Task: estimate the LAK on r²SCAN geometries result for a Ga atom (bonded to 4 O; 2.84 Å from the defect) at an O vacancy holding one H (charge -1; as H on metal; the missing O was bonded to 3 Ga; nearest metals Ga at 1.7 Å, Ga at 1.8 Å, Ga at 2.2 Å, In at 3.2 Å and Ga at 3.4 Å) in amorphous indium gallium oxide with an atomic In:Ga ratio of 1:5 (remark: such values missed their lab check; a learned potential made the glass; metals trap two of the electrons, and in HSE06 such forms are almost never as stable as charge +1).
Answer: NQCC C_Q for Ga-71 -18.4 MHz

Task: estimate the r²SCAN result for a Ga atom (bonded to 5 O; 3.60 Å from the defect) at an O vacancy with one H 2.0 Å away (charge -1; as H on metal; the missing O was bonded to 2 Ga and 2 Zn; the metals nearest to the vacant site are Ga at 1.5 Å, Zn at 1.6 Å, Ga at 2.0 Å, Zn at 2.7 Å and Zn at 2.8 Å) in amorphous gallium zinc oxide with an atomic Ga:Zn ratio of 2:1 (remark: such values missed their lab check; a learned potential made the glass; metals trap two of the electrons).
Answer: NQCC C_Q for Ga-71 -6.8 MHz and asymmetry parameter of the nuclear quadrupole interaction 0.79

Task: estimate the r²SCAN result for a Ga atom (bonded to 4 O; 3.83 Å from the defect) at interstitial H (charge -1; as a hydroxyl; nearest metals Ga at 2.5 Å, Zn at 2.5 Å, Ga at 2.6 Å, Ga at 2.7 Å and Ga at 2.9 Å) in amorphous gallium zinc oxide with an atomic Ga:Zn ratio of 5:1 (remark: such values missed their lab check; a learned potential made the glass; metals trap two of the electrons).
Answer: NQCC C_Q for Ga-71 16.2 MHz and asymmetry parameter of the nuclear quadrupole interaction 0.07

Q: What does r²SCAN give for a Ga atom (bonded to 4 O; 3.48 Å from the defect) at an O vacancy (charge +2; the missing O was bonded to 3 Ga; nearest metals Ga at 1.9 Å, Ga at 2.1 Å, Ga at 2.4 Å, Ga at 3.5 Å and Ga at 3.5 Å) in glassy Ga₂O₃ (remark: such values missed their lab check; a learned potential made the glass)?
A: The NQCC C_Q for Ga-71 is -13.2 MHz and the asymmetry parameter of the nuclear quadrupole interaction is 0.40.

Q: What does HSE06 on r²SCAN geometries give for a Ga atom (bonded to 4 O; 3.82 Å from the defect) at an O vacancy (charge 0; the missing O was bonded to 3 Ga; nearest metals Ga at 1.2 Å, Ga at 1.7 Å, Ga at 3.0 Å, Zn at 3.1 Å and Ga at 3.5 Å) in amorphous indium gallium zinc oxide with an atomic ratio of In:Ga:Zn = 1:4:1 (remark: such values missed their lab check; a learned potential made the glass)?
A: The NQCC C_Q for Ga-71 is 21.3 MHz.

Q: What does HSE06 on r²SCAN geometries give for a Ga atom (bonded to 5 O; 2.70 Å from the defect) at interstitial H (charge +1; as a hydroxyl; nearest metals Ga at 2.2 Å, Ga at 2.4 Å, Ga at 2.7 Å, Ga at 2.7 Å and Ga at 2.8 Å) in amorphous indium gallium oxide with an atomic In:Ga ratio of 1:2 (remark: such values missed their lab check; a learned potential made the glass; includes a lasting rearrangement of the glass)?
A: The NQCC C_Q for Ga-71 is 29.4 MHz.